First-principles data

When an isolated Na⁰–K⁰ atom pair (lowest state identified, atoms colliding head-on, vs. initial relative kinetic energy) is calculated with scalar-relativistic MP2 (remark: not checked against measurements), the distance of closest approach (at 1000 eV) is 0.4013 Å and the distance of closest approach (at 3000 eV) is 0.2428 Å.
When an isolated Kr⁰–Ag⁰ atom pair (lowest state identified, atoms colliding head-on, vs. initial relative kinetic energy) is calculated with scalar-relativistic LDA (remark: not checked against measurements), the distance of closest approach (at 1 eV) is 2.167 Å, the distance of closest approach (at 3 eV) is 1.946 Å, the distance of closest approach (at 10 eV) is 1.679 Å, the distance of closest approach (at 30 eV) is 1.423 Å, the distance of closest approach (at 100 eV) is 1.142 Å and the distance of closest approach (at 300 eV) is 0.908 Å.
We ran scalar-relativistic Hartree-Fock on an isolated Ge⁰–W⁰ atom pair (lowest state identified, atoms colliding head-on, vs. initial relative kinetic energy) (remark: not checked against measurements) and found that its distance of closest approach (at 300 eV) is 0.893 Å, its distance of closest approach (at 1000 eV) is 0.664 Å and its distance of closest approach (at 3000 eV) is 0.4898 Å.
When an isolated Ca⁰–Pd⁰ atom pair (lowest state identified, atoms colliding head-on, vs. initial relative kinetic energy) is calculated with scalar-relativistic LDA (remark: not checked against measurements), the distance of closest approach (at 1000 eV) is 0.585 Å and the distance of closest approach (at 3000 eV) is 0.3998 Å.
When an isolated Be⁰–Ag⁰ atom pair (lowest state identified, atoms colliding head-on, vs. initial relative kinetic energy) is calculated with scalar-relativistic PBE0 (remark: not checked against measurements), the distance of closest approach (at 1 eV) is 1.618 Å, the distance of closest approach (at 3 eV) is 1.480 Å, the distance of closest approach (at 10 eV) is 1.253 Å, the distance of closest approach (at 30 eV) is 1.020 Å, the distance of closest approach (at 100 eV) is 0.777 Å and the distance of closest approach (at 300 eV) is 0.557 Å.
We ran scalar-relativistic MP2 on an isolated S⁰–Pd⁰ atom pair (lowest state identified, atoms colliding head-on, vs. initial relative kinetic energy) (remark: not checked against measurements) and found that its distance of closest approach (at 1000 eV) is 0.551 Å and its distance of closest approach (at 3000 eV) is 0.3772 Å.
When an isolated Ba⁰–Au⁰ atom pair (lowest state identified, atoms colliding head-on, vs. initial relative kinetic energy) is calculated with scalar-relativistic MP2 (remark: not checked against measurements), the distance of closest approach (at 1 eV) is 2.077 Å, the distance of closest approach (at 3 eV) is 1.980 Å, the distance of closest approach (at 10 eV) is 1.790 Å, the distance of closest approach (at 30 eV) is 1.557 Å, the distance of closest approach (at 100 eV) is 1.282 Å and the distance of closest approach (at 300 eV) is 1.037 Å.
When an isolated He⁰–F⁰ atom pair (lowest state identified, atoms colliding head-on, vs. initial relative kinetic energy) is calculated with scalar-relativistic ωB97M-V (remark: not checked against measurements), the distance of closest approach (at 1000 eV) is 0.1308 Å and the distance of closest approach (at 3000 eV) is 0.0605 Å.
When an isolated Li⁰–Cu⁰ atom pair (lowest state identified, atoms colliding head-on, vs. initial relative kinetic energy) is calculated with scalar-relativistic CCSD(T) (remark: not checked against measurements), the distance of closest approach (at 1 eV) is 1.441 Å, the distance of closest approach (at 3 eV) is 1.300 Å, the distance of closest approach (at 10 eV) is 1.065 Å, the distance of closest approach (at 30 eV) is 0.844 Å, the distance of closest approach (at 100 eV) is 0.618 Å and the distance of closest approach (at 300 eV) is 0.423 Å.
When an isolated pair of neutral Rh and Ir atoms (lowest electronic state found, head-on collision, by centre-of-mass energy) is calculated with scalar-relativistic Hartree-Fock (remark: not checked against measurements; lacks spin-orbit coupling, which matters here), the distance of closest approach (at 3 eV) is 1.977 Å, the distance of closest approach (at 10 eV) is 1.703 Å, the distance of closest approach (at 30 eV) is 1.444 Å and the distance of closest approach (at 100 eV) is 1.185 Å.
When an isolated Li⁰–Os⁰ atom pair (lowest state identified, atoms colliding head-on, vs. initial relative kinetic energy) is calculated with scalar-relativistic LDA (remark: not checked against measurements; lacks spin-orbit coupling, which matters here), the distance of closest approach (at 1 eV) is 1.519 Å, the distance of closest approach (at 3 eV) is 1.396 Å, the distance of closest approach (at 10 eV) is 1.179 Å, the distance of closest approach (at 30 eV) is 0.965 Å and the distance of closest approach (at 100 eV) is 0.733 Å.
We ran scalar-relativistic CCSD(T) on an isolated Be⁰–Ca⁰ atom pair (lowest state identified, atoms colliding head-on, vs. initial relative kinetic energy) (remark: not checked against measurements) and found that its distance of closest approach (at 30 eV) is 0.993 Å, its distance of closest approach (at 100 eV) is 0.706 Å, its distance of closest approach (at 300 eV) is 0.4611 Å, its distance of closest approach (at 1000 eV) is 0.2797 Å and its distance of closest approach (at 3000 eV) is 0.1559 Å.
We ran scalar-relativistic ωB97M-V on an isolated Pd⁰–Tl⁰ atom pair (lowest state identified, atoms colliding head-on, vs. initial relative kinetic energy) (remark: not checked against measurements; lacks spin-orbit coupling, which matters here) and found that its distance of closest approach (at 1 eV) is 2.053 Å, its distance of closest approach (at 3 eV) is 1.948 Å, its distance of closest approach (at 10 eV) is 1.763 Å, its distance of closest approach (at 30 eV) is 1.542 Å, its distance of closest approach (at 100 eV) is 1.265 Å and its distance of closest approach (at 300 eV) is 1.007 Å.
We ran scalar-relativistic Hartree-Fock on an isolated Fe⁰–Lu⁰ atom pair (lowest state identified, atoms colliding head-on, vs. initial relative kinetic energy) (remark: not checked against measurements) and found that its distance of closest approach (at 10 eV) is 1.642 Å, its distance of closest approach (at 30 eV) is 1.325 Å, its distance of closest approach (at 100 eV) is 1.047 Å, its distance of closest approach (at 300 eV) is 0.835 Å, its distance of closest approach (at 1000 eV) is 0.630 Å and its distance of closest approach (at 3000 eV) is 0.4562 Å.
When an isolated Cu⁰–Ge⁰ atom pair (lowest state identified, atoms colliding head-on, vs. initial relative kinetic energy) is calculated with scalar-relativistic r²SCAN (remark: not checked against measurements), the distance of closest approach (at 1 eV) is 1.682 Å, the distance of closest approach (at 3 eV) is 1.599 Å, the distance of closest approach (at 10 eV) is 1.433 Å, the distance of closest approach (at 30 eV) is 1.227 Å, the distance of closest approach (at 100 eV) is 0.994 Å and the distance of closest approach (at 300 eV) is 0.784 Å.
We ran scalar-relativistic CCSD(T) on an isolated He⁰–Au⁰ atom pair (lowest state identified, atoms colliding head-on, vs. initial relative kinetic energy) (remark: not checked against measurements) and found that its distance of closest approach (at 1000 eV) is 0.3052 Å and its distance of closest approach (at 3000 eV) is 0.1863 Å.